DFT results

alpha-aluminum oxide (space group R3̄c, no. 167), Ta_Al, in its lowest form at each charge / HSE06 hybrid DFT (remark: the supercell may bias an open shell's anisotropy; not checked against measurements) / biaxial strain coefficient of the formation energy, (001) plane, tensile strain positive, charge state q = 0: -282 meV/% / ∂E_form/∂ε for [100] uniaxial loading with free lateral relaxation, tensile strain positive, charge 0: -99 meV/%
monoclinic HfO2 (space group P21/c), F on O's site next to N on O's site, in its lowest form at each charge / DD-r2SCAN (remark: the pair may not be bound; the supercell may bias an open shell's anisotropy; not checked against measurements) / ∂E^f/∂ε_biax, (001) plane, tensile ε > 0, q = +3, EF = VBM: -33 meV/% / formation energy strain slope, uniaxial tension ∥ [100], q = +3, EF − E_VBM = 0: 59 meV/%